First-principles data

YNiBi in P63mc, temperature: 300
functional: Boltzmann equation in PET-MAD, on a structure that the potential relaxed and DFT didn't
mean relative phonon linewidth at room temperature (BTE, machine-learning potential): 1.02 %
relative coherence contribution to the lattice thermal conductivity at room temperature (BTE, machine-learned potential): 5.97 %
four-phonon scattering fraction for heat-carrying phonons at room temperature (BTE, MLIP): 5.2 %
cutoff MFP giving half of the total lattice thermal conductivity at room temperature by the BTE with a machine-learned force field: 19.2 nm

boron trioxide in #34, temperature: 300
functional: Boltzmann equation in PET-MAD, on a structure that the potential relaxed and DFT didn't
mean relative phonon linewidth at room temperature (BTE, machine-learning potential): 17.80 %

RbLiHgTe2 in Pnma, temperature: 300
functional: Boltzmann equation in PET-MAD, on a structure that the potential relaxed and DFT didn't
mean relative phonon linewidth at room temperature (BTE, machine-learning potential): 7.82 %

potassium lithium iron fluoride K2LiFeF6 in #225, temperature: 300
functional: Boltzmann equation in PET-OMat, on a structure that the potential relaxed and DFT didn't
mean relative phonon linewidth at room temperature (BTE, machine-learning potential): 10.10 %

potassium thallium copper oxide KTlCu2O2 in #115, temperature: 300
functional: Boltzmann equation in PET-MAD, on a structure that the potential relaxed and DFT didn't
mean relative phonon linewidth at room temperature (BTE, machine-learning potential): 8.10 %

lithium thallium sulfide LiTlS in #129, temperature: 300
functional: Boltzmann equation in PET-MAD, on a structure that the potential relaxed and DFT didn't
mean relative phonon linewidth at room temperature (BTE, machine-learning potential): 9.71 %

Ca7Pb6La2Ge6Si3O34 in #174, temperature: 300
functional: Boltzmann equation in PET-MAD, on a structure that the potential relaxed and DFT didn't
mean relative phonon linewidth at room temperature (BTE, machine-learning potential): 8.47 %

thallium mercury cadmium telluride Tl2Hg2Cd4Te7 in #102, temperature: 300
functional: Boltzmann equation in PET-MAD, on a structure that the potential relaxed and DFT didn't
mean relative phonon linewidth at room temperature (BTE, machine-learning potential): 10.54 %